First-principles data

According to DFT-r2SCAN, a Ga atom (bonded to 4 O; 2.54 Å from the defect) at interstitial H (charge +1; as a hydroxyl; nearest metals Ga at 2.4 Å, Ga at 2.5 Å, Ga at 2.5 Å, Zn at 3.0 Å and Ga at 3.1 Å) in amorphous Ga-Zn-O with Ga:Zn = 5:1 (remark: not checked against measurements; a learned potential made the glass; without the cell's charged background, about 0.2 eV higher per unit of positive charge; with the core hole its sign may differ) has a Ga 1s binding energy shift without final-state effects, relative to the Ga average in the defect-free film of 0.45 eV and an initial-state gallium 1s core-electron binding energy minus that of the same atom without the defect of 0.26 eV. At the LAK with a full core hole on r²SCAN geometries level, an O atom (neighbours Ga at 1.98 Å (which has 5 O), In at 2.03 Å (4 O), In at 2.16 Å (5 O); 2.78 Å from the defect) at an O vacancy (charge +2; the missing O was bonded to 1 In and 2 Ga; nearest metals In at 2.4 Å, Ga at 2.9 Å, In at 3.3 Å, Ga at 3.4 Å and Ga at 3.5 Å) in amorphous In-Ga-O with In:Ga = 1:1 (broadened by 1 eV, energy scale aligned to the experimental peak of ZnO) (remark: such values missed their lab check; a learned potential made the glass; includes a lasting rearrangement of the glass) shows an O K-edge onset energy (σ = 0.25 Mb) of 530.22 eV, a normalized first moment of the O K-edge XAS spectrum over 528–548 eV of 538.35 eV, an E_peak (O K-edge XAS, peak 1 of 3) of 534.5 eV, a hν at the 2nd of 3 O K-edge absorption maxima of 538.1 eV and an oxygen K-edge NEXAFS peak position (3rd peak out of 3) of 541.8 eV. At the r²SCAN+rVV10//rev-vdW-DF2 level, the overall deposition reaction Al(C2H5)3(g) + 12 Ti(CH3)Cl3(g) → Ti3Al(s) + 9 TiCl4(g) + 9 C2H2(g) + 33/2 H2(g) (remark: this method missed its lab check, putting depositions too far uphill) shows an electronic energy of reaction of 30.52 eV, a Gibbs free energy of reaction at 200 °C and 1 bar partial pressure of each gas of 15.52 eV, a Gibbs free energy of reaction at 300 °C and 1 bar partial pressure of each gas of 13.07 eV and a Gibbs free energy of reaction at 400 °C and 1 bar partial pressure of each gas of 10.58 eV. At the r²SCAN+rVV10 level, antipolar orthorhombic Hf0.5Zr0.5O2 (space group Pbca) in which lanthanum substitutes for 3.12% of the cations and hydrogen for 1.56% of the anions (zero stress, one Zr16Hf15LaO63H special quasirandom structure (SQS)) shows a cell volume divided by the number of cation sites of 33.57 Å^3. According to DFT-HSE06, an added N atom (bonded to 1 N at 1.09 Å; 4.8 Å into the amorphous InGaZnO4 from the interface) at an O vacancy with 2 N in place of 2 O beside it (charge +5; spin moment 1 μB; 4.0 Å into the amorphous InGaZnO4 from the interface) in a stack of amorphous SiO2 on amorphous InGaZnO4 (model 2) (remark: one small model of the interface; includes a wider rearrangement of the stack; an unsure alignment; atoms move off their sites; the defect has rebonded away from its first site) has a N IAO charge (ground state) of 0.04 e. According to ωB97X-V, the first-order saddle point on the gas-phase ligand-exchange pathway from WF6 + In(CH3)3 to W(CH3)F5 + In(CH3)2F (reaction path with 2S+1 = 1) has a magnitude of the imaginary wavenumber of 117 cm^-1 and a total Hirshfeld charge of the reactant 1 fragment of -0.02 e. At the DD-PBE0 on HSE06 geometries level, S on O's site next to interstitial Cu in monoclinic HfO2 (space group P21/c) (charge 0, spin 1/2, on the O site with 3 Hf at a mean 2.08 Å, about C1 symmetry, nucleus: O with 4 Hf at 2.14 to 2.28 Å, 3.01 Å from the atom with the most spin) (remark: this charge is never the stable one) shows a ¹⁷O hyperfine coupling (A_xx + A_yy + A_zz)/3 of -14.2 MHz, an anisotropic ¹⁷O hyperfine coupling constant b (A∥ = a + 2b) of -7.23 MHz, a ¹⁷O quadrupolar coupling constant C_Q of -0.43 MHz and a site spin magnetisation (Voronoi-cell integration) of 0.067 electrons. At the DFT (LDA) level, a bilayer of α-In2Se3-type Al2Te3 (fourfold side down) in AbBcA AbBcA stacking (sites lettered from the bottom, anions in capitals) (remark: not checked against measurements; rough, as the gap is nearly or fully closed) shows an energy of this stacking minus that of AbBcA BcCaB stacking of 87.56 meV per unit cell, an interlayer distance between facing atomic planes of 4.150 Å and an electrostatic potential jump from the vacuum below to the vacuum above of -2055.3 mV. At the RPBE-D3(0) on r²SCAN+rVV10 geometries level, one Ar atom on free-standing graphene with a divacancy whose 4 rim atoms each carry one H (remark: r2SCAN+rVV10 missed its lab check on the few such cases measured) shows a physisorption energy (negative if bound) of -0.111 eV. According to DFT-r2SCAN, a Zn atom (bonded to 4 O; 3.76 Å from the defect) at an O vacancy (charge 0; the missing O was bonded to 4 Zn; nearest metals Zn at 1.6 Å, Zn at 1.9 Å, Zn at 1.9 Å, Zn at 3.0 Å and In at 3.6 Å) in amorphous In-Ga-Zn-O (In:Ga:Zn = 1:1:4) (remark: not checked against measurements; a learned potential made the glass; with the core hole its sign may differ) has a Zn 1s binding energy shift without final-state effects, relative to the Zn average in the defect-free film of 0.17 eV and an initial-state zinc 1s core-electron binding energy minus that of the same atom without the defect of 0.33 eV. According to r²SCAN-D4/SMD//B3LYP-D4, Si–N bond cleavage by H3PO4 together with H3O⁺ in the silicon nitride cluster model Si(NH2)F2-NHSiH3 in aqueous solution (3 more waters included explicitly, 1 mol dm⁻³ etchant with its components already associated, proceeds associatively) (remark: this method missed its lab check) has a free energy of the adduct INT4 relative to the isolated reactants at 25 °C of -78.0 kJ mol⁻¹, a free-energy difference at 25 °C (fifth transition state, with Si–N cleavage, minus separated reactants) of -25.0 kJ mol⁻¹ and a relative Gibbs energy of the post-reaction complex (25 °C, separated reactants as zero) of -89.6 kJ mol⁻¹. At the harmonic transition-state theory on rev-vdW-DF2 level, the reaction Mo((CH3)3CN)2(N(CH3)2)2* → Mo(CH3C(CH2)(CH3)N)((CH3)3CN)(N(CH3)2)2* + H* on Si-terminated tetragonal MoSi2(112) precovered with 1.8 (CH3)3CN per nm² (cell cross-section 1.65 nm^2) (remark: this method missed its lab check on clean surfaces' barriers; the surface itself rearranges; may be too fast, as any rise to the separated fragments isn't counted) shows a lg(k_fwd/s⁻¹) at 200 °C of -6.8, a lg(k_fwd/s⁻¹) at 300 °C of -3.3, a lg(k_fwd/s⁻¹) at 400 °C of -0.8 and a log10 of the reactive sticking probability at 300 °C, assuming no blocking by the layer of -17.3. At the DFT-r2SCAN level, an O atom (bonded to 2 In and 2 Zn; 2.97 Å from the defect) at an O vacancy holding one H (charge -1; as H on metal; the missing O was bonded to 3 In; nearest metals In at 1.7 Å, In at 2.0 Å, In at 2.3 Å, In at 2.9 Å and Zn at 3.4 Å) in amorphous In-Zn-O with In:Zn = 5:1 (remark: not checked against measurements; a learned potential made the glass; the structure isn't a minimum in HSE06; it may ionize in a larger cell; metals trap two of the electrons, and in HSE06 such forms are almost never as stable as charge +1; without the cell's charged background, about 0.2 eV higher per unit of positive charge; with the core hole its sign may differ) shows an O 1s binding energy shift without final-state effects, relative to the O average in the defect-free film of 0.24 eV and an initial-state oxygen 1s core-electron binding energy minus that of the same atom without the defect of 0.14 eV. According to r²SCAN+rVV10, Bi on B's site beside a vacancy of N in free-standing monolayer h-BN (remark: the conduction band edge is a weakly bound state; such values missed their lab check) has a donor level (1+/0) below E_c of 3.99 eV and an acceptor level (0/1-) below E_c of 1.88 eV. According to DFT-r2SCAN, an O atom (bonded to 2 Ga; to 1 In and 2 Ga without the defect; 3.87 Å from the defect) at interstitial H (charge -1; as a hydroxyl; nearest metals Ga at 2.3 Å, Zn at 2.6 Å, Ga at 2.6 Å, In at 2.8 Å and Zn at 2.9 Å) in amorphous In-Ga-Zn oxide (In:Ga:Zn = 1:4:1) (remark: such values missed their lab check; a learned potential made the glass; metals trap two of the electrons, and in HSE06 such forms are almost never as stable as charge +1; includes a lasting rearrangement of the glass) has a ¹⁷O quadrupolar coupling constant C_Q of 5.27 MHz and an asymmetry parameter η of the electric field gradient tensor of 0.78. According to r²SCAN with HSE06 band edges, Cu in an interstitial position in ordered In0.25Al0.75As (space group P-43m) (ordered alloy) (remark: a lower state may be missing; less sure for a partly filled d or f shell; a charge may not be stable) has a donor level (1+/0) above E_v of 1.96 eV, a donor level (1+/0) below E_c of 0.19 eV, an acceptor level (0/1-) above E_v of 2.00 eV and an acceptor level (0/1-) below E_c of 0.15 eV. At the r²SCAN+rVV10 level, the etch step CF4(g) → CF (on 3 Nb) + 3 F (each on 3 Nb) (CF4 breaking its C-F bond) on clean (110) surface of niobium (1.23 nm^2 surface supercell) (remark: not checked against measurements) shows an E(TS) − E(adsorbed state) of 0.86 eV, a transition-state energy relative to the separated reactants of 0.68 eV, an activation barrier in the reverse direction of 8.23 eV and an overall energy barrier (largest energy rise from any state to any later state) of 0.86 eV. At the r²SCAN-D4//ωB97X-D3(BJ) level, the gas-phase dissociative ionization e⁻ + BH2(SMe) → BH2 + SMe⁺ (rearranged) + 2 e⁻ (remark: not checked against measurements) shows a reaction threshold energy from thermochemistry at 0 K of 12.61 eV. According to TASK on r²SCAN+rVV10 geometries, a ferroelectric o-phase (Pca21) Hf0.5Zr0.5O2 (001) layer between two grounded Ti-terminated TiN (111) contacts (8 cation planes thick, ordered alloy, rock-salt TiN strained to fit the film, abrupt single-domain model, polarization counted from cubic fluorite, with W in place of all the outermost cations and 1 O added for each outermost cation at its top interface) (remark: not checked against measurements; sensitive to spin) has a Δ[(φ_n,top + φ_n,bottom)/2] between polarization states (up − down) of 0.40 eV. At the r²SCAN on HSE06 geometries level, a pair made of Al on the In site and Mo on the In site in bixbyite indium oxide (charge +1, spin 1, on the In site with 6 O at a mean 2.18 Å and the In site with 6 O at a mean 2.19 Å, about C1 symmetry, nucleus: In with 6 O at 2.11 to 2.28 Å, 3.37 Å from the atom with the most spin) shows an indium-115 quadrupole coupling constant eQV_zz/h of -92.0 MHz and a site spin magnetisation (Voronoi-cell integration) of 0.007 electrons. At the r²SCAN on HSE06 geometries level, a pair made of Mg on the Zr site and Ti on the Zr site in baddeleyite (zirconia) (charge -1, spin 1/2, about C1 symmetry, nucleus: Mg with 6 O at 2.10 to 2.27 Å, part of the defect, 2.17 Å from the atom with the most spin) (remark: this charge is never the stable one; the isotropic part lacks core polarization) shows a ²⁵Mg isotropic hyperfine coupling constant of 2.23 MHz and a ²⁵Mg axial hyperfine parameter b (A∥ = a + 2b) of -0.21 MHz. According to DFT-HSE06, Rh on the Ti site in rutile titanium dioxide (spin magnetic moments of 1 and 0 μB in charge states 0 and -1, respectively) (remark: depends on the cell's size; such values missed their lab check) has a full width at half maximum of the emission band at 0 K for electron capture at charge 0 of 0.47 eV. According to HSE06 on r²SCAN geometries, MgZnO2 (Pmc2₁) with 3.12% F substitution for O (1.3×10²¹ cm⁻³) (ordered alloy, periodic array of neutral dopants, site beside 2 Mg and 2 Zn, at the undoped r2SCAN lattice, site symmetry m, no spin-orbit coupling) (remark: this method missed its lab check; another form is close in energy, and other methods may prefer it) has a calculated band gap change of the undoped host at the same electron concentration in a jellium background of -0.164 eV, an optical band gap widening (undoped host, same electron concentration, jellium background) of 0.994 eV, an optical effective mass m*_opt of the dopant-free host with as many extra electrons and a uniform neutralizing background of 0.473 m_e and a bare plasma frequency ω_p of the dopant-free host with equally many electrons in jellium of 1.96 eV. According to r²SCAN+rVV10, an isolated Bi adatom on the bare InP(110) surface (remark: this method missed its lab check on metal adatoms) has an adatom adsorption energy E_ads (gas-phase atom as zero, negative if bound) of -1.860 eV. At the DFT-PBEsol level, a 2-atom Pd cluster on bare Si(100), with buckled dimers (p(2×2)) (lowest form found, unreacted with the surface) (remark: the same calculation in r2SCAN+rVV10 missed its lab check; an atom lies within the surface; the intact adatom is only metastable) shows an energy per atom to break the cluster up completely into isolated adatoms on the surface of -0.03 eV and an E_(N−1) + E_1 − E_N (adsorbed clusters and isolated adatom) of -0.05 eV. According to r²SCAN with HSE06 band edges, Li on the B site in Al7BN8 (space group Cm) (ordered alloy, under the most favorable growth conditions for the defect, Δμ_Li = -0.66 eV and Δμ_B = -1.72 eV relative to the elemental phases) (remark: the host itself is unstable; the chemical potentials are unsure; not converged with the cell's size; not checked against measurements) has a formation energy at the VBM for charge state +2 of 1.70 eV, a formation energy at the VBM for charge state -2 of 4.43 eV and a defect formation energy at mid-gap of -0.66 eV. At the RPBE//rev-vdW-DF2 level, the surface reaction N2O_ads → N2_ads + O_ads on Ru(0001) with 2.9 × 10¹⁴ cm⁻² of preadsorbed CH2CHCH2 (cell cross-section 1.02 nm^2) (remark: the clean surface's value is doubtful) shows a ΔΔE_TS (covered − clean, each vs. gas phase) of 0.03 eV. At the LAK on r²SCAN geometries level, an O atom (bonded to 2 Ga and 1 Zn; 3.08 Å from the defect) at an O vacancy holding one H (charge -1; as H on metal; the missing O was bonded to 1 In, 2 Ga and 1 Zn; nearest metals Ga at 1.6 Å, Ga at 1.8 Å, Zn at 2.5 Å, In at 2.8 Å and Ga at 3.3 Å) in amorphous In-Ga-Zn-O (In:Ga:Zn = 2:3:1) (remark: such values missed their lab check; a learned potential made the glass; metals trap two of the electrons, and in HSE06 such forms are almost never as stable as charge +1) shows a ¹⁷O quadrupolar coupling constant C_Q of 4.72 MHz. At the r²SCAN with semicore states level, an In atom (bonded to 6 O at 2.10 to 2.25 Å) in amorphous In-Ga-O with In:Ga = 1:2 (sample 8, generated by quenching, no defect introduced) (remark: such values missed their lab check, which had only other elements; a learned potential made the glass) shows a ¹¹⁵In C_Q of 184 MHz. At the DFT-HSE06 level, the •C≡Si3 defect near the interface of SiO2 on polar-face 4H-SiC in model 2 (0.8 Å into the 4H-SiC from interface 2, the C face, (000-1), of 4H-SiC against SiO2, total charge 0, reaction: C• + H2 → C-H + H) (remark: one path at one site in one model; the start is hardly a minimum; this method missed its lab check) shows a formation energy of the initial state from the neutral dangling bond and gas-phase H2 of 0.96 eV. According to PBEsol on rescaled r²SCAN geometries, the bound S–vacancy pair, with the vacancy on the N site, in tungsten mononitride (WN) (space group Pm-3m) (S with 4 W and 8 N neighbors, including N vacancy formation, chemical potentials from gaseous S2 for S and the pure element for N) (remark: not checked against measurements) has an E_sol (no ZPE) of 1.76 eV and a solution energy including r2SCAN zero-point energy of 1.81 eV. At the harmonic transition-state theory on rev-vdW-DF2 level, the surface reaction Si3H8_ad → SiH3SiH2SiH2_ad + H_ad on Si-terminated NiSi2(111) in the presence of 8.7 coadsorbed Cl per nm² (cell cross-section 1.15 nm^2) (remark: this method missed its lab check on clean surfaces' barriers; the surface itself rearranges; the layer rearranges into a higher form than its reference, and a lower one may exist) shows a lg(k_fwd/s⁻¹) at 200 °C of -4.4, a lg(k_fwd/s⁻¹) at 300 °C of -1.6, a lg(k_fwd/s⁻¹) at 400 °C of 0.4, a lg(k_rev/s⁻¹) at 300 °C, site-normalised, unit coverages of 6.8 and a log10 of the reactive sticking probability at 300 °C, assuming no blocking by the layer of -14.9.